Calculated properties

We ran DFT (LDA) on rhombohedral AsGaSe2Te (#160) (remark: doubtful: it includes the strain energy of another functional's geometry) and found that its energy of formation is -0.18 eV/atom. When a two-dimensional (2D) nanosheet of Ge2SSe (+2% uniaxial strain along a shortest lattice vector) is calculated with DFT (PBEsol), the lattice constant a is 3.925 Å, the lattice constant b is 3.978 Å, the mean distance to the nearest neighbour is 2.438 Å, the height between the outermost atoms is 2.494 Å, the shortest distance from Se to its first shell of neighbours is 2.509 Å and the longest distance from Se to its first shell of neighbours is 2.666 Å. When cubic nickel germanide (#221) is calculated with SCAN, the density of states within about 0.2 eV of the Fermi level is 0.478 states/eV per atom and the mean Fermi velocity is 6.743 10⁵ m/s. When purple plague (AuAl2) (Fm-3m) (-1.5% uniaxial strain along [001]) is calculated with PET-OMat-S (machine-learned potential), the lowest optical phonon at the zone centre (negative if imaginary) is 198.1 cm⁻¹. When tetragonal Fe2Co2Au3 (#107) is calculated with PET-OMat-S (machine-learned potential), the volume is 14.4 Å³/atom. We ran DFT (PBE) on monoclinic Ta3NbAs3P (#5) (+2.4% biaxial strain in the (001) plane) and found that its volume is 17.9 Å³/atom. We ran DFT (PBEsol) on SnSiO4 (P2) (+1.6% biaxial strain in the (010) plane) and found that its volume is 14.2 Å³/atom. When PbGeO2 (P4/nmm) is calculated with DFT (PBE), the theoretical band gap is 1.22 eV.